Within DFT-r2SCAN, Y₄C₂SeS (No. 187) is found to have a ∂E_g/∂p of -22.4 meV/GPa, a calculated volume deformation potential of the band gap a_V of 2.40 eV, a calculated V(∂E_g^dir/∂V) of 2.42 eV and an inverse volume compressibility of 107 GPa.

AuIrS₂ (gold iridium sulfide) (No. 13) was studied in DFT-r2SCAN, where its DOS effective mass m_d* of the conduction band equals 0.45 m_0, its effective conduction band density of states (300 K) equals 7.6e+18 per cm³, its energy difference between the first and second conduction bands equals 0.23 eV, its hole eff. mass equals 0.34 m_0, its density of states effective mass of holes equals 0.50 m_0 and its N_V (300 K) equals 8.8e+18 per cm³.